At the r2SCAN ΔSCF on r2SCAN+rVV10 geometries level, a C atom (in a molecule with no bond to the surface; bonded to O and Ru; one of 3 alike) of intact adsorbed tricarbonyl(1,3-cyclohexadiene)ruthenium on hydroxylated (0001) surface of α-Al2O3 with a bridging OH density of 15.3 nm⁻² (coverage 0.73 per nm²) (remark: not checked against measurements; less sure, as electrons probably drifted into a level that the hole pulls down) shows a core-level C 1s binding-energy shift (relative to C bonded to O and Ru in gaseous Ru(chd)(CO)3) of -0.91 eV and a final-state (screening) part of the C 1s shift (relative to C bonded to O and Ru in gaseous Ru(chd)(CO)3) of -0.79 eV. At the PBEsol ΔSCF on r2SCAN+rVV10 geometries level, a C atom (in CHCuO2; bonded to H, 2 O and Cu) of the adsorbed product of the step O-Cu(hfac)* + HCOOH → O-Cu(O2CH)* + Hhfac (earlier: Cu(hfac)2 binds at O-H and loses hfac as Hhfac) on silanol-terminated SiO2 (α-cristobalite, (101) face) with 4.9 single ≡Si–OH sites per nm² (coverage 0.61 per nm²) (remark: not checked against measurements; the product may have lower forms; less sure, as electrons probably drifted into a level that the hole pulls down) shows a ΔEb(C 1s) relative to the C site with bonds to H and 2 O in an isolated HCOOH molecule of -1.30 eV. According to PBEsol ΔSCF on r2SCAN+rVV10 geometries, a C atom (in C9H15Pt; bonded to 3 H and Pt; 5.1 Å above the adsorbate-free surface's top heavy atom) of the adsorbed product of the step Pt(MeCp)Me3 → C9H15Pt* + H* (Pt(MeCp)Me3 dissociates at a C-H bond of the ring's methyl) on Pt(111) slab with a p(2×2) array of O adatoms in threefold fcc positions (¼ monolayer) (coverage 0.94 per nm²) (remark: not checked against measurements; the program warned about the relaxation's electronic state; the product may have lower forms; a charge-transfer final state, so the main line may lie higher) has a C 1s BE shift (adsorbate-free surface WF added, ref. C bonded to 3 H and Pt in MeCpPtMe3 gas) of 0.34 eV. According to r2SCAN ΔSCF on r2SCAN+rVV10 geometries, a C atom (in C11H24N3Zr; bonded to H, 2 C and Zr; one of 5 alike) of reacted ZrCp(NMe2)3 (turned into C11H24N3Zr (with H from the slab, on O)) on Si3N4(0001) (β phase, OH: 6.0 nm⁻², NH: 6.0 nm⁻²) (coverage 0.67 per nm²) (remark: not checked against measurements; the surface is metastable, as it has a lower form; other products may be lower) has a C 1s ΔBE relative to C bonded to H, 2 C and Zr in gaseous CpZr(NMe2)3 of -0.03 eV, an initial-state part of the C 1s shift (relative to C bonded to H, 2 C and Zr in gaseous ZrCp(NMe2)3) of 0.72 eV and a final-state (screening) part of the C 1s shift (relative to C bonded to H, 2 C and Zr in gaseous ZrCp(NMe2)3) of -0.75 eV.